First-principles data

Within HISS + transition-state theory with r2SCAN prefactors, a-In-Sn-Zn-O (In:Sn:Zn = 1:1:1) containing an H_i defect (150-atom cell, configuration 1) (remark: a learned potential made the glass; the activation energy is too high, to judge by measurements on In-Ga-Zn oxides) is found to have a log10 diffusion coefficient (cm²/s) of the defect with charge +1 at T = 100 °C of -23.4, a log10 diffusion coefficient (cm²/s) of the defect with charge +1 at T = 200 °C of -18.7, a log10 diffusion coefficient (cm²/s) of the defect with charge +1 at T = 300 °C of -15.6 and a log10 diffusion coefficient (cm²/s) of the defect with charge +1 at T = 400 °C of -13.5. interstitial H in amorphous In-Si-Zn oxide (In:Si:Zn = 3:1:2) (145-atom sample no. 3) was studied in HSE06 + transition-state theory with r2SCAN prefactors (remark: a learned potential made the glass; the activation energy is too high, to judge by measurements on In-Ga-Zn oxides), where its log10 D_eff [cm²/s] (T = 100 °C, EF = CBM, trapping at q = -1) equals -17.1, its log10 D_eff [cm²/s] (T = 200 °C, EF = CBM, trapping at q = -1) equals -13.9, its log10 D_eff [cm²/s] (T = 300 °C, EF = CBM, trapping at q = -1) equals -11.8 and its log10 D_eff [cm²/s] (T = 400 °C, EF = CBM, trapping at q = -1) equals -10.3. Within r2SCAN + transition-state theory, interstitial H in amorphous In-W oxide (In:W = 14:1) (156-atom sample no. 2) (remark: a learned potential made the glass; the activation energy is too high, to judge by measurements on In-Ga-Zn oxides) is found to have a log10 diffusion coefficient (cm²/s) of the defect with charge +1 at T = 100 °C of -14.6, a log10 diffusion coefficient (cm²/s) of the defect with charge +1 at T = 200 °C of -11.9, a log10 diffusion coefficient (cm²/s) of the defect with charge +1 at T = 300 °C of -10.1 and a log10 diffusion coefficient (cm²/s) of the defect with charge +1 at T = 400 °C of -8.8. interstitial H in amorphous In-Hf oxide (In:Hf = 5:1) (mean over samples) was studied in r2SCAN + transition-state theory (remark: a learned potential made the glass; the activation energy is too high, to judge by measurements on In-Ga-Zn oxides), where its log10 D_eff [cm²/s] (T = 100 °C, EF = CBM, trapping at q = -1) equals -17.3, its log10 D_eff [cm²/s] (T = 200 °C, EF = CBM, trapping at q = -1) equals -14.0, its log10 D_eff [cm²/s] (T = 300 °C, EF = CBM, trapping at q = -1) equals -11.8 and its log10 D_eff [cm²/s] (T = 400 °C, EF = CBM, trapping at q = -1) equals -10.2.